When the ligand transfer O* + SF4 → O-SF3* + F*, which hands F to a top Ni atom (originally bonded to 5 O) on bare NiO(100) surface (periodic surface cell, 1.38 nm² in area) is calculated with r2SCAN+rVV10, the interatomic F-Ni distance in the activated complex (bond made by the reaction) is 1.85 Å, the interatomic S-O distance in the activated complex (bond made by the reaction) is 1.62 Å, the S-F separation at the saddle point (bond broken in the reaction) is 2.51 Å and the lower limit of the imaginary vibrational frequency at the transition state is 151 cm^-1.